Simulation summary

evGW0@r2SCAN predicts that CsYIn₂I₄Br₂ in P1 (-1% [001] uniaxial strain) has a computed Eg^dir of 4.220 eV.